Calculated properties

r2SCAN meta-GGA run on PdAu8 [I4/mmm, No. 139], (110)-oriented surface, d_slab = 12.2 Å (remark: doubtful) finished: density of states within about 0.2 eV of the Fermi energy = 0.254 states/eV per atom
HSE06 hybrid DFT run on Nb8Fe [Fmmm], (010) surface, 9.7 Å film finished: density of states within about 0.2 eV of the Fermi energy = 0.737 states/eV per atom
r2SCAN meta-GGA run on LaCoGe2 [Cmcm], (001) surface, 12.6 Å film finished: density of states within about 0.2 eV of the Fermi energy = 0.711 states/eV per atom
r2SCAN+rVV10 run on MgScNi [P-62m, No. 189], (10-10)-oriented surface, d_slab = 6.1 Å finished: density of states within about 0.2 eV of the Fermi energy = 0.820 states/eV per atom
rVV10 run on Ti4Mo [I4/m, No. 87] finished: density of states within about 0.2 eV of the Fermi energy = 1.590 states/eV per atom
DFT-LDA run on Zr2TiCu, (110) thin film, thickness ~11 Å, Au replacing the outermost Cu atoms finished: density of states within about 0.2 eV of the Fermi energy = 1.168 states/eV per atom
HSE06 hybrid DFT run on CrIr2Rh [I4/mmm, No. 139] finished: density of states within about 0.2 eV of the Fermi energy = 0.777 states/eV per atom, DOS spin polarization near E_F = 0.27 %, maximum spin magnetic moment on a single atom = 2.977 Bohr magnetons
DFT (PBEsol) run on Sc3SiN [P4/mbm, No. 127], (100)-oriented surface, d_slab = 12.1 Å finished: density of states within about 0.2 eV of the Fermi energy = 0.924 states/eV per atom
mBEEF run on CaScSe2 [R-3m, No. 166], (11-20)-oriented surface, d_slab = 7.9 Å finished: density of states within about 0.2 eV of the Fermi energy = 0.631 states/eV per atom
optB88-vdW run on Zr6CuTe2 [P-62m, No. 189], (10-10)-oriented surface, d_slab = 6.6 Å finished: density of states within about 0.2 eV of the Fermi energy = 1.516 states/eV per atom
vdW-DF-C09 run on VMn3Te8 [R-3m, No. 166], freestanding sheet, 2 ML finished: density of states within about 0.2 eV of the Fermi energy = 0.460 states/eV per atom, DOS spin polarization near E_F = 53.91 %, maximum spin magnetic moment on a single atom = 3.164 Bohr magnetons
r2SCAN+SOC run on Sc4SbTe3 [I4/mmm, No. 139], (100)-oriented surface, d_slab = 11.6 Å finished: density of states within about 0.2 eV of the Fermi energy = 0.664 states/eV per atom
HSE06 hybrid DFT run on MoNi2Si2 [P4/mbm, No. 127], (100)-oriented surface, d_slab = 13.4 Å finished: density of states within about 0.2 eV of the Fermi energy = 0.305 states/eV per atom
r2SCAN meta-GGA run on Sr3BiS4 [I4/mmm, No. 139], (100)-oriented surface, d_slab = 9.0 Å finished: density of states within about 0.2 eV of the Fermi energy = 0.111 states/eV per atom
r2SCAN meta-GGA run on MnPtCuAl, (110) thin film, around 11 Å in thickness finished: density of states within about 0.2 eV of the Fermi energy = 0.402 states/eV per atom, DOS spin polarization near E_F = -15.20 %, maximum spin magnetic moment on a single atom = 4.272 Bohr magnetons
vdW-DF-cx run on TiPdNiAl [F-43m] finished: density of states within about 0.2 eV of the Fermi energy = 0.852 states/eV per atom, mean Fermi speed = 3.128 10⁵ m/s
r2SCAN meta-GGA run on La5Ir2Zn5 [C2/m, No. 12], (100)-oriented surface, d_slab = 11.5 Å finished: density of states within about 0.2 eV of the Fermi energy = 0.844 states/eV per atom
r2SCAN meta-GGA run on LaY5Bi6 [C2/m, No. 12], (010)-oriented surface, d_slab = 13.4 Å finished: density of states within about 0.2 eV of the Fermi energy = 0.226 states/eV per atom
HSE06 hybrid DFT run on HfNbCN [P3m1, No. 156], (11-20)-oriented surface, d_slab = 7.8 Å finished: density of states within about 0.2 eV of the Fermi energy = 0.338 states/eV per atom
r2SCAN+D3(BJ)-ATM run on SrAuBi [P-6m2], (11-20) surface, 7.2 Å film finished: density of states within about 0.2 eV of the Fermi energy = 0.276 states/eV per atom
r2SCAN meta-GGA run on δ-titanium(II) hydride [Fm-3m, No. 225], (111)-oriented surface, d_slab = 7.6 Å (remark: doubtful: the average over energy may be far from the value at the Fermi level itself, and can even change the other way) finished: density of states within about 0.2 eV of the Fermi energy = 0.635 states/eV per atom
DFT (PBEsol) run on Cu2I3 [Cc], (010) surface, 6.1 Å film finished: density of states within about 0.2 eV of the Fermi energy = 1.411 states/eV per atom
r2SCAN meta-GGA run on Ca2Pd6Sb3 [P-62m], (10-10) surface, 13.2 Å film finished: density of states within about 0.2 eV of the Fermi energy = 0.399 states/eV per atom
DFT (PBEsol) run on Ca2PdIn [P4/mmm, No. 123], (110)-oriented surface, d_slab = 7.4 Å finished: density of states within about 0.2 eV of the Fermi energy = 0.767 states/eV per atom
HSE06 hybrid DFT run on LaAu2GaSi [P4/nmm] finished: density of states within about 0.2 eV of the Fermi energy = 0.295 states/eV per atom
vdW-DF3-opt2 run on BaAu2ZnIn [I-4m2, No. 119], (100)-oriented surface, d_slab = 4.5 Å finished: density of states within about 0.2 eV of the Fermi energy = 0.622 states/eV per atom
HSE06 hybrid DFT run on BaIrRhCu [R3m, No. 160], (11-20)-oriented surface, d_slab = 4.3 Å finished: density of states within about 0.2 eV of the Fermi energy = 0.287 states/eV per atom, DOS spin polarization near E_F = -8.64 %, maximum spin magnetic moment on a single atom = 0.727 Bohr magnetons
r2SCAN meta-GGA run on TaW2Mo4 [Cm, No. 8], (010)-oriented surface, d_slab = 7.9 Å finished: density of states within about 0.2 eV of the Fermi energy = 0.877 states/eV per atom
HSE06 hybrid DFT run on LaPdCd [P-62m, No. 189], (10-10)-oriented surface, d_slab = 13.2 Å finished: density of states within about 0.2 eV of the Fermi energy = 0.659 states/eV per atom
OFR2 run on Mg6AuGa [I4/mmm, No. 139], (100)-oriented surface, d_slab = 12.3 Å finished: density of states within about 0.2 eV of the Fermi energy = 0.368 states/eV per atom
optB88-vdW run on ZrNbNiSi2 [C2/m, No. 12], (001)-oriented surface, d_slab = 8.2 Å finished: density of states within about 0.2 eV of the Fermi energy = 0.597 states/eV per atom
HSE06 hybrid DFT run on GaAl5 [P-6m2], (11-20) surface, 4.3 Å film (remark: doubtful) finished: density of states within about 0.2 eV of the Fermi energy = 0.351 states/eV per atom